Calculated properties

W_Ga-H complex near the a-HfO2/a-InGaZnO4 interface (distance from interface 1 into the amorphous InGaZnO4: 6.1 Å) was studied in r²SCAN (remark: one site in one model; shallow levels aren't counted; includes a wider rearrangement of the stack), where its stable charge q between the valence and conduction band edges of a-InGaZnO4 equals 4 e.

Within r²SCAN, In replacing Si near the amorphous SiO2/amorphous InGaZnO4 interface (structural model 2) (at a depth of 5.7 Å in amorphous SiO2 from interface 1, 4-fold coordinated by O) (remark: one site in one model; shallow levels aren't counted) is found to have a stable charge q between the valence and conduction band edges of a-InGaZnO4 of -1 e.